First-principles data

scalar-relativistic r2SCAN run on an isolated pair of neutral Cl and Zr atoms, lowest electronic state found finished: energy of the second-lowest electron configuration found relative to the lowest at r = 0.9 Å = 0.06 eV, energy of the second-lowest electron configuration found relative to the lowest at r = 1.1 Å = 0.07 eV, energy of the second-lowest electron configuration found relative to the lowest at r = 1.2 Å = 0.48 eV, energy of the second-lowest electron configuration found relative to the lowest at r = 1.3 Å = 0.11 eV, energy of the second-lowest electron configuration found relative to the lowest at r = 1.4 Å = 0.18 eV, energy of the second-lowest electron configuration found relative to the lowest at r = 1.5 Å = 0.26 eV